DFT results

At the PBEsol level, V3Mo3Ni2 in R32 shows a mixing enthalpy with respect to Pm$\bar{3}$n V$_3$Ni and Pm$\bar{3}$n Mo$_3$Ni of -11.73 meV/atom, a Voigt-Reuss-Hill Poisson ratio ν$_{VRH}$ of 0.307, a v$_L$ (polycrystal) of 6.619 km/s, a shear sound speed (polycrystalline) of 3.495 km/s and a θ$_D$ from the mean sound velocity of 492.5 K.